DFT results

With DFT-r2SCAN, we obtain for interstitially incorporated Ge in amorphous Cu₅₀Zr₅₀ (optimized from starting points in the largest free-volume pockets, avg. over sites) (remark: not checked against measurements; a learned potential made the glass; other atoms move most in some hops) a solution energy at the transition state of the lowest-barrier hop (bulk Ge reference) of -0.24 eV. Calculations on Pt₂W (#71) (single-crystalline, (111) top surface, in-plane current with I ⟂ [1-10], specularity parameter p = 0 at all surfaces) with r2SCAN + a Boltzmann size-effect model (remark: not checked against measurements; its bulk resistivity comes from a calculation that missed its lab check) yield a thin-film resistivity at 295 K and 5 nm thickness of 59.4 μΩ-cm, a thin-film resistivity at 295 K and 10 nm thickness of 47.9 μΩ-cm and a thin-film resistivity at 295 K and 20 nm thickness of 41.7 μΩ-cm. Calculations on an O atom (in ClHO2V; bonded to H and V; accepting an H bond from O, donating an H bond to O) of the adsorbed product of the step O-VOCl2* + H2O → O-VOCl(OH)* + HCl (earlier: VOCl3 binds at O-H and loses Cl as HCl) on (101) surface of α-cristobalite SiO₂ with a single-silanol density of 4.9 nm⁻² (adsorbed at an areal density of 0.61/nm²) with r2SCAN ΔSCF on r2SCAN+rVV10 geometries (remark: its lab check passed, but had no case like this; the product may have lower forms) yield a binding energy Eb of the oxygen 1s level with respect to the vacuum level of the surface without adsorbates (calibrated to one measured line) of 537.80 eV, an O 1s binding energy shift relative to the substrate peak of -0.18 eV, an initial-state contribution to the substrate-referenced oxygen 1s binding-energy shift of 0.53 eV and a final-state (screening) contribution to the O 1s binding energy shift from the substrate line of -0.71 eV. With HISS, we obtain for Y incorporated on the Zr sublattice (Y_{Zr}) in ordered Hf₀.₅Zr₀.₅O₂ (#7) (M_tot = 2 μ_B at q = +1, M_tot = 1 μ_B at q = 0) (remark: the same atoms are lower as another defect; the host itself traps this carrier about as well; this method missed its lab check) a trap level Et − Ev (+/0) of 0.94 eV and a trap depth Ec − Et (+/0) of 5.55 eV. Calculations on La- and Ta-codoped o-HfO₂ (Pca2₁), La at 6.25% and Ta at 6.25% of the cation sublattice (biaxially strained (-2%) (001) film, single Hf₂₈La₂Ta₂O₆₄ SQS, coherent polarization reversal, O-crossing path through Pbcm (cation planes traversed)) with HSE06 on r2SCAN+rVV10 geometries (remark: not checked against measurements) yield an energy barrier to polarisation reversal, ΔEb of 155.5 meV per formula unit. Calculations on an O atom (bonded to 2 In and 1 Ga; 3.95 Å from the defect) at interstitial H (charge +1; as a hydroxyl; nearest metals Ga at 2.4 Å, In at 2.6 Å, In at 2.6 Å, In at 2.7 Å and In at 2.9 Å) in amorphous In-Ga oxide (In:Ga = 1:1) with DFT-r2SCAN (remark: such values missed their lab check; a learned potential made the glass; the sign means little, as η is near 1) yield a C_Q(¹⁷O) of 2.61 MHz and an asymmetry ηQ of the quadrupole coupling tensor of 0.95. Calculations on an O atom (in CHO2; bonded to C; accepting an H bond from O) of reacted HCOOH (split into CHO2 (on Ga) and H (on O)) on hydroxylated β-Ga₂O₃(010) (5.8 terminal OH/nm², 5.8 bridging OH/nm²) (adsorbed at an areal density of 0.73/nm²) with r2SCAN ΔSCF on r2SCAN+rVV10 geometries (remark: not checked against measurements; other products may be lower) yield an O 1s binding energy shift relative to O bonded to C in gas-phase HCOOH of -1.73 eV, an initial-state contribution to the O 1s core-level shift relative to O bonded to C in gas-phase HCOOH of 0.07 eV and a final-state relaxation contribution to the O 1s chemical shift from oxygen bonded to carbon in the free HCOOH molecule of -1.80 eV. Calculations on the reaction Al(N(CH3)2)I* → Al(N(CH3)2)* + I* on Al/Cu-terminated θ-CuAl2(101) with rev-vdW-DF2 (remark: this method puts whole depositions too far uphill) yield a surface reaction energy ΔE, each adsorbate in its own cell of 0.00 eV. Calculations on F incorporated on the O sublattice neighboring F incorporated on the O sublattice (F_{O}–F_{O}) in rutile O₂Ti (charge +1, spin 1/2, about C1 symmetry, nucleus: O with 3 Ti at 1.86 to 2.04 Å, 2.04 Å from the atom with the most spin) with PBEsol on HSE06 geometries (remark: this charge is never the stable one) yield an isotropic hyperfine parameter a for ¹⁷O of 3.62 MHz, an anisotropic ¹⁷O hyperfine coupling constant b (A∥ = a + 2b) of -1.66 MHz and a site spin magnetisation (Voronoi-cell integration) of 0.010 electrons. Calculations on Hf(CH3NCH2)(N(CH3)2)2Cp adsorbed on Si-terminated HfSi(210) (axes b < c < a) with r2SCAN+rVV10//rev-vdW-DF2 (remark: the same calculation in rev-vdW-DF2 missed its lab check) yield an E_form using solid Hf and CH₄, NH₃ and H₂ gases as references of 8.41 eV. With LDA on r2SCAN+rVV10 geometries, we obtain for a zero-bias MIM junction of FE ZrO₂(001) (Pca2_1) with W(110) on both sides (8 cation planes thick, bcc W strained to fit the film, abrupt single-domain model, polarization counted from cubic fluorite, with 1/2 O removed and 1/2 N added for each outermost cation at its top interface, polarized away from the top interface) (remark: not checked against measurements) a change in conduction band offset at the top electrode relative to the stoichiometric interface of -0.10 eV. With harmonic transition-state theory on RPBE//rev-vdW-DF2, we obtain for C–H bond cleavage in adsorbed 1,3-cyclohexadiene to give cyclo[CH₂CHCHCHCHCH]* and H* on Cu(111) (chd: 1,3-cyclohexadiene) a log10 of the site-normalized backward rate constant in s⁻¹ at unit coverages, 300 °C of 7.6 and a log10 of the fraction of gas-phase collisions with the surface that lead to reaction at 300 °C of -17.1. With rev-vdW-DF2, we obtain for CH₂OH adsorbed on the (321) face of molybdenum with an existing adlayer of 1.8 acac/nm² (1.67 nm² cell, acac: acetylacetonate) (remark: the layer has a lower arrangement that the search missed) a net Bader charge of the adsorbate of -0.45 e, a ΔΦ (after minus before adsorption) of -0.04 eV and a top harmonic vibrational frequency of the adsorbed species of 3191 cm⁻¹. Calculations on Ag on Si's site in 4H-SiC (P63mc) (4H polytype, charge +1, spin 1, on the hexagonal site of Si, about C1 symmetry, nucleus: Ag with 4 C at 2.12 to 2.15 Å, part of the defect, 2.14 Å from the atom with the most spin) with DFT-HSE06 yield a site spin magnetisation (Voronoi-cell integration) of 0.285 electrons, a local s-channel spin population (PAW-sphere projection) of -0.008 electrons, a p-projected spin magnetization within the atom's PAW sphere of 0.057 electrons, a Nd↑ − Nd↓ in the atom's PAW sphere of 0.137 electrons and a f-orbital spin population in the atom's PAW sphere of 0.002 electrons. With DFT-PBEsol, we obtain for a 3-atom Ta cluster on bare β-Si₃N₄(0001) (lowest-lying isomer found, unreacted with the support) (remark: the same calculation in r2SCAN+rVV10 missed its lab check; rests on an intact structure that is metastable against reacting with the surface; the surface is metastable, as it has a lower form) an energy per metal atom referenced to the bulk phase of the metal of 0.71 eV and a per-atom atomisation energy of the adsorbed cluster into gas-phase atoms, leaving the clean slab of 8.22 eV. Calculations on W_Hf near the a-HfO₂/a-InGaZn₄O₇ interface (z = 0.6 Å into a-HfO₂ (z = 0 at interface 1), bonding neighbors: 5 O) with DFT-r2SCAN (remark: one site in one model; shallow levels aren't counted) yield a stable charge state q for any EF in the a-InGaZn₄O₇ gap of 2 e. With HSE06 on r2SCAN+rVV10 geometries, we obtain for sphalerite-type GaN with As on 2.08% of the anion positions (no external stress, supercell composition Ga₄₈N₄₇As) (remark: not checked against measurements) a total energy difference with respect to the wurtzite phase of 15.7 meV per formula unit. Calculations on the reaction O-H* + MoO2Cl2 → O-MoO2Cl* + HCl (first ligand exchange) on hydroxylated monoclinic HfO2(-111), with 2.3 terminal OH, 2.3 bridging OH and 2.3 H2O per nm² (1.31 nm² cell) with r2SCAN+rVV10 (remark: other bonds change too) yield a ΔZPVE from isolated reactants to isolated products of -0.11 eV. With HSE06 ΔSCF on r2SCAN geometries, we obtain for an O atom (neighbours Zn at 1.99 Å (which has 4 O), Zn at 2.00 Å (4 O), In at 2.09 Å (4 O), In at 2.23 Å (5 O); 2.73 Å from the defect) at interstitial H (charge -1; as H on metal; nearest metals In at 1.8 Å, Zn at 2.7 Å, In at 2.8 Å, Zn at 2.9 Å and Zn at 2.9 Å) in a-InZnO (In:Zn = 1:5) (remark: not checked against measurements; a learned potential made the glass; usually not the lowest form at this charge; includes a lasting rearrangement of the glass; without the cell's charged background, about 0.2 eV higher per unit of positive charge) a core-electron binding energy shift ΔCEBE of O 1s from the O mean in the defect-free film of 0.40 eV. Calculations on the elementary step Mo(NH₃)P* → Mo(NH₃)* + P* on β-Mo₂N(001) (Mo/N termination) with RPBE//rev-vdW-DF2 (remark: an earlier saddle may be higher; no saddle was found on the path) yield an activation energy along the proposed path, from the adsorbed reactant of 0.47 eV. With r2SCAN+rVV10, we obtain for an MFM capacitor at 0 V (ferroelectric: tetragonal P4mm PbTiO₃ (001), both electrodes: Au (001)) (16-cation-plane film, TiO₂-terminated at the bottom and PbO-terminated at the top, Au (fcc) strained to the film in-plane lattice, sharp interfaces, single domain, polarization up toward the top electrode, plane numbering starting at the interface the polarization points away from) (remark: not checked against measurements; the electrode is strained by up to 5.7%) an out-of-plane component of the cation–anion relative polar displacement for cation layer 1 of 0.30 angstrom, an out-of-plane component of the cation–anion relative polar displacement for cation layer 2 of 0.32 angstrom, an out-of-plane component of the cation–anion relative polar displacement for cation layer 3 of 0.29 angstrom, an out-of-plane component of the cation–anion relative polar displacement for cation layer 4 of 0.36 angstrom, an out-of-plane component of the cation–anion relative polar displacement for cation layer 5 of 0.28 angstrom and an out-of-plane component of the cation–anion relative polar displacement for cation layer 6 of 0.37 angstrom. Calculations on the O atom (of those within 4 Å) whose 1s level changes most at interstitial H (charge -1) in amorphous InGaZnO_x (In/Ga/Zn molar ratio 1/1/2) with HSE06 on r2SCAN geometries (remark: such values missed their lab check; a learned potential made the glass; some sites include a lasting rearrangement of the glass; most sites probably have a lower form) yield an unsigned ¹⁷O QCC (C_Q), avg. of the 3 O(1 In, 2 Ga) sites of 5.16 MHz and a ⟨abs(C_Q)⟩ of ¹⁷O over 5 sites bonded to 1 In, 1 Ga and 1 Zn of 4.97 MHz. Calculations on an In atom (bonded to 5 O; to 4 O without the defect; 3.39 Å from the defect) at an O vacancy (charge +2; the missing O was bonded to 1 In and 2 Zn; nearest metals Zn at 1.9 Å, Zn at 2.2 Å, Zn at 2.6 Å, In at 3.0 Å and In at 3.4 Å) in amorphous InGaZnO_x (In/Ga/Zn molar ratio 1/1/4) with HSE06 on r2SCAN geometries (remark: such values missed their lab check, which had only other elements; a learned potential made the glass) yield a ¹¹⁵In NMR quadrupolar coupling parameter C_Q of 283 MHz. With DFT-r2SCAN, we obtain for Na on Sn's site next to a vacancy of O in α-SnO (P4/nmm) (charge +1) (remark: such values missed their lab check, which had only other elements) a Sn 3d binding-energy shift from the defect-free crystal in the initial-state approximation (average of 2 atoms 2.9 Å from the defect center) of 0.26 eV, an initial-state shift in Sn 3d core-electron binding energy (ΔCEBE) from its perfect-crystal value, for a single atom 3.2 Å from the defect center of 0.27 eV, a Sn 3d binding-energy shift from the defect-free crystal in the initial-state approximation (average of 2 atoms 3.7 Å from the defect center) of 0.04 eV, an initial-state Sn 3d core-level binding-energy shift relative to the perfect crystal (single atom 3.9 Å from the defect center, lower value of the 2 inequivalent sites at that distance) of 0.10 eV, an initial-state chemical shift of the tin 3d binding energy, referenced to the perfect lattice, for the atom with the higher value of 2 distinct kinds lying 3.9 Å from the centre of the defect of 0.16 eV and an initial-state Sn 3d core-level binding-energy shift relative to the perfect crystal (single atom 4.7 Å from the defect center, lower value of the 2 inequivalent sites at that distance) of -0.04 eV. With r2SCAN+rVV10 with HSE06 band edges, we obtain for K incorporated on the Pb sublattice (K_{Pb}) in clausthalite (PbSe) (dopant-favourable growth limit, (Δμ_K, Δμ_Pb) = (-1.97, -1.05) eV with respect to the elements) (remark: not checked against measurements) a formation energy (charge -1, Fermi level at VBM) of -0.03 eV and a formation energy (EF = Eg/2) of -0.39 eV. With DFT-r2SCAN, we obtain for the recoil ejection of O from the surface of initially clean asymmetric-dimer Ge(100)-p(2×2) with O added to a coverage of 3.1 × 10¹⁴ atoms/cm² (outward normal impulse on the oxygen atom, bound to the surface via 2 germanium neighbors and recessed 0.13 Å from the highest atom, 1.28 nm² simulation cell at 0 K) (remark: this method missed its lab check on differences between elements' cohesive energies) a ΔE for removal of neutral O to infinity (all atoms frozen) of 6.87 eV. Calculations on K migration by the vacancy mechanism in TiAl3 (I4/mmm) (on Al's site, paired with a vacancy of Al) with RPBE on r2SCAN geometries (remark: the same calculation in r2SCAN missed its lab check) yield an activation energy for diffusion with a frozen-in vacancy concentration of 0.75 eV. Calculations on the reaction Ru(C6H6)(chd)* + O* → Ru(cyclo[CH2CHCHCHCHCH])(C6H6)* + OH* on Ru(10-15) precovered with 5.9 O per nm² (1.69 nm² cell, chd: 1,3-cyclohexadiene) with harmonic transition-state theory on RPBE//rev-vdW-DF2 (remark: the layer rearranges into a higher form than its reference, and a lower one may exist; an adsorbate's ring lies on the surface, and has nearly left its metal; the barrier may be far too high, as the path may not begin at the reactant's lowest pose; the search may have missed a lower arrangement of the layer; may be too fast, as any rise to the separated fragments isn't counted) yield a log₁₀(k1/s⁻¹), forward step, per site with θ = 1 for each adsorbed reactant, T = 200 °C of -5.9, a log₁₀(k1/s⁻¹), forward step, per site with θ = 1 for each adsorbed reactant, T = 300 °C of -2.5 and a log₁₀(k1/s⁻¹), forward step, per site with θ = 1 for each adsorbed reactant, T = 400 °C of -0.2. Calculations on the gas-phase ligand exchange Cu(acac)2 + SiCl4 → Cu(acac)Cl + SiCl3OC(CH3)(CHC(CH3)(O)) (acac: acetylacetonate) with PW6B95-D3(BJ)//ωB97X-D3(BJ) (remark: not checked against measurements) yield a transition-state enthalpy at 298 K relative to the separated reactants, doublet path, step 1 of 2 of 37.9 kJ mol⁻¹. Calculations on an O atom (bonded to 1 In and 2 Ga; 3.36 Å from the defect) at an O vacancy holding one H (charge -1; as H on metal; the missing O was bonded to 1 In and 2 Ga; nearest metals Ga at 1.6 Å, In at 1.7 Å, Ga at 2.1 Å, Ga at 3.2 Å and Ga at 3.8 Å) in a-InGaO (In:Ga = 1:2) with DFT-r2SCAN (remark: such values missed their lab check; a learned potential made the glass; metals trap two of the electrons, and in HSE06 such forms are almost never as stable as charge +1) yield a C_Q(¹⁷O) of 4.91 MHz and an asymmetry ηQ of the quadrupole coupling tensor of 0.55. With DFT-PBEsol, we obtain for the band of the Si-H stretch of SiH bonded to Ge and two Si (one mode per cell) at the reacting site after the step SiHCl3(g) → SiHCl2* + Cl* (at two bonded surface atoms (bare Ge and bare Ge)) on otherwise H-terminated Si(110) (simulation cell of 1.3 nm²) (remark: not checked against measurements; the product may have lower forms) an IR intensity per cell from the dynamic dipole normal to the surface of 2.4 km/mol. With harmonic transition-state theory on optB88-vdW//rev-vdW-DF2, we obtain for CH₃CH₂I* → CH₂CH₂I* + H* on Ir(111) precovered with 7.8 CO/nm² (A = 1.03 nm²) (remark: the same calculation in rev-vdW-DF2 missed its lab check on clean surfaces' barriers; the barrier may be too high, as the path starts above the reactants' lowest state; the layer rearranges into a higher form than its reference, and a lower one may exist) a log10 of the reactive uptake coefficient at 300 °C, excluding site blocking by the layer of -12.9.